Compound; Case; Functional; Remark; Result
TiN(111) terminated by a full O overlayer where the next N plane would sit, with one H per three O; reaction CoCp(CO)2 → Co(C5H5)(CO)* + CO (CoCp(CO)2 = dicarbonyl(cyclopentadienyl)cobalt), 0.93 nm² cell; rev-vdW-DF2//r2SCAN+rVV10; "r2SCAN+rVV10 missed its lab check on barriers; a lower path may exist; a structure isn't fully relaxed"; "activation energy from the adsorbed state 1.98 eV; apparent activation energy relative to the separated reactants 1.14 eV"
amorphous Si3N4 with 4.3 NH2 and 4.3 NH per nm²; "HfCl4 adsorbed on a full inhibitor layer of (3-aminopropyl)triethoxysilane (bound by APTES → SiC9H22NO3* + H*; 1.7 per nm²), 1.16 nm² cell"; r2SCAN+rVV10; "one patch of a glass that a learned potential made; the reference layer relaxed to a lower form; the slab has a lower form"; "nearest-neighbour distance from the molecule's Cl to surface H 2.27 Å; nearest-neighbour distance from the molecule's Hf to surface N 2.34 Å; precursor Hf height above the top non-hydrogen atom of the undisturbed layer -4.8 Å; Q_Bader(adsorbate) -0.15 e"
clean molybdenum (110) surface; "reaction C4H7O* + H2 → C4H8O + H* at a full inhibitor layer of butanoic acid (bound by nPrCOOH → C4H7O* + O* + ½ H2; 3.9 per nm²), 1.54 nm² cell"; RPBE//r2SCAN+rVV10; "r2SCAN+rVV10 missed its lab check on layers' densities and losses; the top comes before the co-reactant splits"; "activation energy from the adsorbed state 0.12 eV; apparent activation energy relative to the separated reactants 0.48 eV"
α-cristobalite SiO2(101) with 4.9 single silanols per nm²; "reaction O-H* + MoCl5 → O-MoCl4* + HCl at a full inhibitor layer of (dimethylamino)trimethylsilane (bound by SiMe3(NMe2) + H* → SiC3H9* + C2H7N; 2.5 per nm²), less one molecule per cell,, 1.63 nm² cell, gas at 10 Pa"; transition-state theory on rev-vdW-DF2//r2SCAN+rVV10; "not checked against measurements; an unconfirmed saddle; with estimated vibrations"; "log₁₀ of the net reaction rate per surface site (s⁻¹) at 250 °C, side reactions ignored -1.0; log₁₀ of the net reaction rate per surface site (s⁻¹) at 400 °C, side reactions ignored -1.2; log₁₀ of the net reaction rate per surface site (s⁻¹) at 550 °C, side reactions ignored -1.3"
clean copper (111) surface; "reaction [C5H7N2]* + Ru(tmm)(CO)3 → [C5H7N2]Ru(tmm)(CO)2* + CO (Ru(tmm)(CO)3 = tricarbonyl(trimethylenemethane)ruthenium) at a full inhibitor layer of 1,3-dimethylimidazol-2-ylidene (bound by IMe → C5H7N2* + ½ H2; 3.4 per nm²), less one molecule per cell,, 1.48 nm² cell, gas at 10 Pa"; transition-state theory on rev-vdW-DF2//r2SCAN+rVV10; "not checked against measurements; from a constrained structure, not a true saddle; with estimated vibrations"; log10(k/s⁻¹) from the adsorbed state at 250 °C -18.8
bare Co(0001); "bis(ethylcyclopentadienyl)ruthenium adsorbed on a full inhibitor layer of butylphosphonic acid (bound by BuPO3H2 → PC4H10O3* + ½ H2; 5.4 per nm²), 1.47 nm² cell"; optB88-vdW//r2SCAN+rVV10; not checked against measurements; molecular adsorption energy (negative if bound) -0.67 eV
clean tungsten (110) surface; "H2O adsorbed on a full inhibitor layer of diethyl sulfide (bound by Et2S → C2H5S* + C2H5*; 2.7 per nm²), 1.48 nm² cell, gas at 10 Pa"; transition-state theory on rev-vdW-DF2//r2SCAN+rVV10; "r2SCAN+rVV10 missed its lab check on layers' densities and losses; the reference surface relaxed to a lower form"; log₁₀ of the equilibrium fractional surface coverage of the undissociated molecule at 250 °C, reactions excluded -8.6
hydroxylated hexagonal La2O3(0001), with 10.0 OH per nm²; reaction MoO2Cl2 → MoO2Cl* + Cl*, 1.20 nm² cell; optB88-vdW//r2SCAN+rVV10; "not checked against measurements; other bonds change too; the product is barely a minimum; the slab has a lower form; the surface has many forms, and lower ones may exist"; energy of the adsorbed products relative to the separated reactants -2.87 eV
amorphous TiO2 at 4.1 OH·nm⁻² bearing the O-Mo(PhEt)(PhEt·H)* species left when Mo(PhEt)2 reacts with O-H* and the H goes onto one ethylbenzene ring; H2 adsorbed, 1.46 nm² cell; optB88-vdW//r2SCAN+rVV10; "not checked against measurements; one patch of a glass that a learned potential made; the precursor's own reaction is doubtful"; molecular adsorption energy (negative if bound) -0.12 eV
a-HfO2 with a surface OH coverage of 6.7 per nm²; "reaction O-[C3H9Si]* + HfCp(OMe)3 → O-Hf(C5H5)(OMe)2* + [C3H9Si]OMe (HfCp(OMe)3 = (cyclopentadienyl)trimethoxohafnium) at a full inhibitor layer of (dimethylamino)trimethylsilane (bound by SiMe3(NMe2) + H* → SiC3H9* + C2H7N; 2.5 per nm²), less one molecule per cell,, 1.19 nm² cell"; rev-vdW-DF2//r2SCAN+rVV10; "not checked against measurements; one patch of a glass that a learned potential made"; "energy of the adsorbed products relative to the separated reactants -0.82 eV; ΔE_rxn (separated reactants → separated products) -0.92 eV"
amorphous MoO3 with 4.1 OH per nm² (a model of molybdenum's native oxide), carrying the product of O-H* + Ru(EtCp)(dmpd) → O-Ru(EtCp)* + Hdmpd; H2 adsorbed, 1.46 nm² cell; rev-vdW-DF2//r2SCAN+rVV10; "not checked against measurements; one patch of a glass that a learned potential made; the precursor's own reaction is doubtful"; molecular adsorption energy (negative if bound) -0.10 eV
OH/H-terminated Si(100)-(2×1) (one of each per dimer, all OH on the same side of the dimer row); "reaction O-[C3H9Si]* + HfCl4 → O-HfCl3* + [C3H9Si]Cl at a full inhibitor layer of (dimethylamino)trimethylsilane (bound by SiMe3(NMe2) + H* → SiC3H9* + C2H7N; 3.4 per nm²), 1.18 nm² cell, gas at 10 Pa"; transition-state theory on optB88-vdW//r2SCAN+rVV10; "not checked against measurements; from a constrained structure, not a true saddle; the final products' energy is unknown; with estimated vibrations"; "log₁₀ of the net reaction rate per surface site (s⁻¹) at 150 °C, side reactions ignored -37.8; log₁₀ of the net reaction rate per surface site (s⁻¹) at 250 °C, side reactions ignored -30.8; log₁₀ of the net reaction rate per surface site (s⁻¹) at 350 °C, side reactions ignored -26.1"